DFT results

Calculations on an O atom (bonded to 2 In, 1 Ga and 1 Zn; 3.74 Å from the defect) at interstitial H (charge +1; as a hydroxyl; nearest metals Zn at 2.2 Å, Ga at 2.4 Å, In at 2.7 Å, Ga at 2.8 Å and In at 2.9 Å) in InGaZnO₄ with an amorphous structure with DFT (r2SCAN) (remark: not checked against measurements; a learned potential made the glass; without the cell's charged background, about 0.2 eV higher per unit of positive charge; with the core hole its sign may differ) yield an initial-state O 1s binding-energy shift (relative to its element's mean in the defect-free film) of 0.26 eV and an initial-state O 1s binding-energy shift (relative to the same atom without the defect) of 0.14 eV.